Compound & Method & Valence offset (film less substrate) [eV] & Conduction offset (film less substrate) [eV] \\
\hline
CsS(011)/CdP₂(110) & r2SCAN+rVV10 with HSE06 band edges & -0.382 & 0.204 \\
CsCl(110)/GaAs(110) & r2SCAN+rVV10 with HSE06 band edges & -1.63 & 3.65 \\